Simulation summary

compound	symmetry	system	theory	remark	surface energy [J/m²]
Ba4Sr4Ca5	I4/m	(100) surface, 7.4 Å film	vdW-DF2	doubtful: it includes the strain energy of another functional's geometry	0.33